PtPd₉Ni₂ (space group #123) by DFT-r2SCAN => absolute value of the spin moment μS at the Ni site (SOC included) 1.12 Bohr magnetons, absolute value of the spin moment μS at the Pt site (SOC included) 0.33 Bohr magnetons, total spin magnetization with SOC 5.40 μB per formula unit